DFT results

Compound & Space group & Case & Theory & Remark & Result \\
\hline
wurtzite InN & No. 186 & F incorporated on the N sublattice (F$_\text{N}$), charge state +2, free-carrier scattering neglected, defect concentration 1 × 10²⁰ cm⁻³, directionally averaged & PBEsol (partly with r²SCAN force constants) + T-matrix and Boltzmann transport & the same calculation in r2SCAN missed its lab check on dopants that give free carriers; the defect's scattering is probably a little low; the host's gap nearly or wholly closes in this functional & lattice thermal conductivity at 300 K (free paths limited by boundaries to 20 nm) 8.90 W/(m K); lattice thermal conductivity at 300 K (free paths limited by boundaries to 100 nm) 18.1 W/(m K); lattice thermal conductivity at 300 K (free paths limited by boundaries to 1000 nm) 32.3 W/(m K) \\
zinc-blende GaP & F-43m & F on P's site, neutral, F relaxed off the site, like an interstitial beside a vacancy, 1e20 defects/cm³ & r²SCAN + T-matrix and Boltzmann transport & this method missed its lab check & lattice thermal conductivity at 300 K (with only the defect's mass change) 101 W/(m K); lattice thermal conductivity at 300 K (with only the defect's force-constant change) 31.4 W/(m K) \\
monoclinic HfO$_2$ & No. 14 & vacancy on O's site, 4-fold coordinated O site, defect charge +2, isotropic average, scattering by free carriers not included & r²SCAN + T-matrix and Boltzmann transport & this method missed its lab check on dopants that give free carriers; the defect's scattering is probably a little low; the host's anharmonic force constants fit less well than usual; a lower structure may have been missed; this charge state may not be the stable one & lattice thermal conductivity at 300 K (1e17 defects/cm³) 13.0 W/(m K); lattice thermal conductivity at 300 K (1e18 defects/cm³) 13.0 W/(m K); lattice thermal conductivity at 300 K (1e19 defects/cm³) 12.6 W/(m K); lattice thermal conductivity at 300 K (1e20 defects/cm³) 10.4 W/(m K); lattice thermal conductivity at 300 K (1e21 defects/cm³) 5.56 W/(m K) \\
3C-CSi & - & Nb incorporated on the C sublattice (Nb$_\text{C}$), charge state +1, off-center Nb, free-carrier scattering neglected & PBEsol (partly with r²SCAN force constants) + T-matrix and Boltzmann transport & the same calculation in r2SCAN missed its lab check on dopants that give free carriers; the defect's scattering is probably a little low; may not be converged in the phonon mesh; from a small supercell, whose images affect the defect strongly & lattice thermal conductivity at 300 K (1e17 defects/cm³) 477 W/(m K); lattice thermal conductivity at 300 K (1e18 defects/cm³) 441 W/(m K); lattice thermal conductivity at 300 K (1e19 defects/cm³) 319 W/(m K); lattice thermal conductivity at 300 K (1e20 defects/cm³) 147 W/(m K) \\
cubic AsB & - & H incorporated on the As sublattice (H$_\text{As}$), q = -1, S = 1/2, H relaxed off-site, no electron-phonon scattering, defect density 1e20 cm⁻³ & r²SCAN + T-matrix and Boltzmann transport & this method missed its lab check on dopants that give free carriers; leaves out scattering by the defect's spin or reorientation & lattice thermal conductivity at 300 K (with only the defect's mass change) 215 W/(m K); lattice thermal conductivity at 300 K (with only the defect's force-constant change) 98.3 W/(m K) \\
wurtzite AlN & - & Na interstitial (Na$_\text{i}$), charge state +1, free-carrier scattering neglected, directionally averaged & r²SCAN + T-matrix and Boltzmann transport & this method missed its lab check on dopants that give free carriers; the defect's scattering is probably a little low & lattice thermal conductivity at 300 K (1e17 defects/cm³) 344 W/(m K); lattice thermal conductivity at 300 K (1e18 defects/cm³) 341 W/(m K); lattice thermal conductivity at 300 K (1e19 defects/cm³) 317 W/(m K); lattice thermal conductivity at 300 K (1e20 defects/cm³) 215 W/(m K); lattice thermal conductivity at 300 K (1e21 defects/cm³) 92.2 W/(m K) \\
monoclinic Ga$_2$O$_3$ & - & Zn incorporated on the Ga sublattice (Zn$_\text{Ga}$), 1 × 10²⁰ cm⁻³ defects of charge -1 on tetrahedral Ga sites, excluding scattering by free carriers, b < c < a setting & r²SCAN + T-matrix and Boltzmann transport & this method missed its lab check on dopants that give free carriers; the defect's scattering is probably a little low & lattice thermal conductivity at 300 K (along a) 13.7 W/(m K); lattice thermal conductivity at 300 K (along b) 21.9 W/(m K); lattice thermal conductivity at 300 K (perpendicular to a and b) 17.6 W/(m K) \\
zincblende AlAs & - & W incorporated on the Al sublattice (W$_\text{Al}$), defect conc. 1E20/cm3, q = +1, 2 unpaired e⁻, excl. free-carrier scattering & PBEsol (partly with r²SCAN force constants) + T-matrix and Boltzmann transport & the same calculation in r2SCAN missed its lab check on dopants that give free carriers; the defect's scattering is probably a little low; leaves out scattering by the defect's spin or reorientation & lattice thermal conductivity at 300 K (free paths limited by boundaries to 20 nm) 5.89 W/(m K); lattice thermal conductivity at 300 K (free paths limited by boundaries to 100 nm) 11.0 W/(m K); lattice thermal conductivity at 300 K (free paths limited by boundaries to 1000 nm) 17.1 W/(m K) \\
wurtzite GaN & - & Mg incorporated on the Ga sublattice (Mg$_\text{Ga}$), N$_{defect}$ = 1e20 cm^-3, charge state -1, free-carrier scattering omitted & HSE06 (partly with r²SCAN force constants) + T-matrix and Boltzmann transport & the same calculation in r2SCAN missed its lab check on dopants that give free carriers; the defect's scattering is probably a little low & lattice thermal conductivity at 300 K (perpendicular to c) 171 W/(m K); lattice thermal conductivity at 300 K (along c) 164 W/(m K) \\
rutile O$_2$Sn & - & H incorporated on the O sublattice (H$_\text{O}$), charge state +1, free-carrier scattering neglected, directionally averaged & PBEsol (partly with r²SCAN force constants) + T-matrix and Boltzmann transport & the same calculation in r2SCAN missed its lab check on dopants that give free carriers; the defect's scattering is probably a little low; rough, as a distortion around the defect is nearly unstable & lattice thermal conductivity at 300 K (1e17 defects/cm³) 38.3 W/(m K); lattice thermal conductivity at 300 K (1e18 defects/cm³) 38.1 W/(m K); lattice thermal conductivity at 300 K (1e19 defects/cm³) 35.9 W/(m K); lattice thermal conductivity at 300 K (1e20 defects/cm³) 26.4 W/(m K); lattice thermal conductivity at 300 K (1e21 defects/cm³) 11.2 W/(m K) \\
wurtzite OZn & No. 186 & As incorporated on the Zn sublattice (As$_\text{Zn}$), charge state +3, free-carrier scattering neglected, directionally averaged & r²SCAN + T-matrix and Boltzmann transport & this method missed its lab check on dopants that give free carriers; the defect's scattering is probably a little low & lattice thermal conductivity at 300 K (1e17 defects/cm³) 48.0 W/(m K); lattice thermal conductivity at 300 K (1e18 defects/cm³) 47.4 W/(m K); lattice thermal conductivity at 300 K (1e19 defects/cm³) 42.4 W/(m K); lattice thermal conductivity at 300 K (1e20 defects/cm³) 26.1 W/(m K); lattice thermal conductivity at 300 K (1e21 defects/cm³) 10.4 W/(m K) \\
wurtzite BeO & No. 186 & vacancy on O's site, charge state +2, free-carrier scattering neglected, directionally averaged & r²SCAN + T-matrix and Boltzmann transport & this method missed its lab check on dopants that give free carriers; the defect's scattering is probably a little low; a lower structure may have been missed; this charge state may not be the stable one & lattice thermal conductivity at 300 K (1e17 defects/cm³) 353 W/(m K); lattice thermal conductivity at 300 K (1e18 defects/cm³) 347 W/(m K); lattice thermal conductivity at 300 K (1e19 defects/cm³) 302 W/(m K); lattice thermal conductivity at 300 K (1e20 defects/cm³) 158 W/(m K); lattice thermal conductivity at 300 K (1e21 defects/cm³) 51.3 W/(m K) \\
MgO (magnesium oxide) & No. 225 & Li incorporated on the Mg sublattice (Li$_\text{Mg}$), N$_{defect}$ = 1e20 cm^-3, charge state -1, free-carrier scattering omitted & r²SCAN + T-matrix and Boltzmann transport & this method missed its lab check on dopants that give free carriers; the defect's scattering is probably a little low & lattice thermal conductivity at 300 K (with only the defect's force-constant change) 47.0 W/(m K) \\
diamond-cubic Ge & Fd-3m & interstitial Ni, neutral, 1e20 defects/cm³ & PBEsol (partly with r²SCAN force constants) + T-matrix and Boltzmann transport & the same calculation in r2SCAN missed its lab check; the host's gap nearly or wholly closes in this functional; rough, as an atom is too loosely held to be harmonic; sensitive to a small gap between the defect's levels & lattice thermal conductivity at 300 K (free paths limited by boundaries to 20 nm) 5.83 W/(m K); lattice thermal conductivity at 300 K (free paths limited by boundaries to 100 nm) 10.9 W/(m K); lattice thermal conductivity at 300 K (free paths limited by boundaries to 1000 nm) 19.0 W/(m K) \\
ZnInGaO$_4$ (zinc indium gallium oxide) & No. 160 & P incorporated on the O sublattice (P$_\text{O}$), direction-averaged, ordered crystal model, O site in a 3 Ga/1 Zn coordination shell, defect charge q = -1, N$_{def}$ = 1×10^20 cm^-3, phonon-electron scattering omitted & PBEsol (partly with r²SCAN force constants) + T-matrix and Boltzmann transport & the same calculation in r2SCAN missed its lab check on dopants that give free carriers; the defect's scattering is probably a little low; the real, disordered material conducts heat much less well & lattice thermal conductivity at 300 K (free paths limited by boundaries to 20 nm) 4.34 W/(m K); lattice thermal conductivity at 300 K (free paths limited by boundaries to 100 nm) 6.72 W/(m K); lattice thermal conductivity at 300 K (free paths limited by boundaries to 1000 nm) 10.6 W/(m K) \\
zincblende BN & - & Ni incorporated on the B sublattice (Ni$_\text{B}$), neutral defect with 3 unpaired electrons, concentration 1 × 10²⁰ cm⁻³ & HSE06 (partly with r²SCAN force constants) + T-matrix and Boltzmann transport & the same calculation in r2SCAN missed its lab check; leaves out scattering by the defect's spin or reorientation; from a small supercell, whose images affect the defect strongly & lattice thermal conductivity at 300 K (free paths limited by boundaries to 20 nm) 58.2 W/(m K); lattice thermal conductivity at 300 K (free paths limited by boundaries to 100 nm) 143 W/(m K); lattice thermal conductivity at 300 K (free paths limited by boundaries to 1000 nm) 248 W/(m K) \\
zincblende AsGa & No. 216 & Ca incorporated on the Ga sublattice (Ca$_\text{Ga}$), N$_{defect}$ = 1e20 cm^-3, charge state -1, free-carrier scattering omitted & r²SCAN + T-matrix and Boltzmann transport & this method missed its lab check on dopants that give free carriers & lattice thermal conductivity at 300 K (with only the defect's mass change) 39.5 W/(m K) \\
alpha-Al$_2$O$_3$ & - & Cd incorporated on the Al sublattice (Cd$_\text{Al}$), charge state -1, free-carrier scattering neglected, defect concentration 1 × 10²⁰ cm⁻³, directionally averaged & PBEsol (partly with r²SCAN force constants) + T-matrix and Boltzmann transport & the same calculation in r2SCAN missed its lab check on dopants that give free carriers; the defect's scattering is probably a little low; may not be converged in the phonon mesh & lattice thermal conductivity at 300 K (with only the defect's force-constant change) 31.1 W/(m K) \\
zincblende BP & - & As interstitial (As$_\text{i}$), N$_{defect}$ = 1e20 cm^-3, charge state -1, free-carrier scattering omitted & PBEsol (partly with r²SCAN force constants) + T-matrix and Boltzmann transport & the same calculation in r2SCAN missed its lab check on dopants that give free carriers; from a small supercell, whose images affect the defect strongly & lattice thermal conductivity at 300 K (free paths limited by boundaries to 20 nm) 23.7 W/(m K); lattice thermal conductivity at 300 K (free paths limited by boundaries to 100 nm) 46.5 W/(m K); lattice thermal conductivity at 300 K (free paths limited by boundaries to 1000 nm) 70.5 W/(m K) \\
zinc-blende InAs & F-43m & Zn on In's site, charge -1, no free-carrier scattering, 1e20 defects/cm³ & r²SCAN + T-matrix and Boltzmann transport & this method missed its lab check on dopants that give free carriers; the defect's scattering is probably a little low; the change in the bonds probably reaches beyond the atoms calculated; the host's gap nearly or wholly closes in this functional & lattice thermal conductivity at 300 K (with only the defect's force-constant change) 22.5 W/(m K) \\
diamond cubic Si & No. 227 & substitutional Co atom (Co$_\text{Si}$), charge-neutral, 1 unpaired spin & r²SCAN + T-matrix and Boltzmann transport & this method missed its lab check; leaves out scattering by the defect's spin or reorientation; rough, as its electronic state depends on the k-points & lattice thermal conductivity at 300 K (1e17 defects/cm³) 161 W/(m K); lattice thermal conductivity at 300 K (1e18 defects/cm³) 144 W/(m K); lattice thermal conductivity at 300 K (1e19 defects/cm³) 103 W/(m K); lattice thermal conductivity at 300 K (1e20 defects/cm³) 43.5 W/(m K) \\
cubic diamond (C) & - & substitutional Na atom (Na$_\text{C}$), charge-neutral, N↑ − N↓ = 3 & HSE06 (partly with r²SCAN force constants) + T-matrix and Boltzmann transport & the same calculation in r2SCAN missed its lab check; leaves out scattering by the defect's spin or reorientation; rough, as it's largely extrapolated to long waves; from a small supercell, whose images affect the defect strongly; rough, as an atom is too loosely held to be harmonic & lattice thermal conductivity at 300 K (1e21 defects/cm³) 114 W/(m K) \\
m-O$_2$Zr & - & spherical average & r²SCAN + Boltzmann transport (3- and 4-phonon and isotope scattering) & not checked against measurements; the host's anharmonic force constants fit less well than usual & lattice thermal conductivity at 300 K (free paths limited by boundaries to 20 nm) 5.22 W/(m K); lattice thermal conductivity at 300 K (free paths limited by boundaries to 100 nm) 7.69 W/(m K); lattice thermal conductivity at 300 K (free paths limited by boundaries to 1000 nm) 10.0 W/(m K) \\
zincblende AlP & No. 216 & As incorporated on the Al sublattice (As$_\text{Al}$), N$_{defect}$ = 1e20 cm^-3, charge state +2, free-carrier scattering omitted & PBEsol (partly with r²SCAN force constants) + T-matrix and Boltzmann transport & the same calculation in r2SCAN missed its lab check on dopants that give free carriers; the defect's scattering is probably a little low & lattice thermal conductivity at 300 K (free paths limited by boundaries to 20 nm) 9.65 W/(m K); lattice thermal conductivity at 300 K (free paths limited by boundaries to 100 nm) 19.5 W/(m K); lattice thermal conductivity at 300 K (free paths limited by boundaries to 1000 nm) 34.0 W/(m K) \\